α-cristobalite SiO2(101) with 4.9 single silanols per nm², band of the Si-O stretch of OH bonded to Hf and Si (mixed with the motion of the slab's own bonds; one mode per cell) at the reacting site before the step Hf-O-H* + HfCl4 → Hf-O-HfCl3* + HCl (earlier: HfCl4 binds at O-H and loses Cl as HCl, then H2O replaces the grafted group's Cl with OH, releasing HCl (three times)), 1.6 nm² cell / r2SCAN+rVV10 / ⟨d⟩ of the stretching bonds: 1.668 Å / longitudinal Cartesian force constant between the bonded atoms: 19.9 eV/Å² / relative contribution of the named vibration to the band: 41 %
β-Si3N4(0001) with 6.0 NH2 and 6.0 NH per nm², band of the Si-N stretch of NH bonded to Hf and Si (2 modes per cell) at the reacting site after the step N-H* + Hf(NEtMe)4 → N-Hf(NEtMe)3* + HNEtMe, 1.5 nm² cell / rev-vdW-DF2 (remark: the product may have lower forms) / ⟨d⟩ of the stretching bonds: 1.718 Å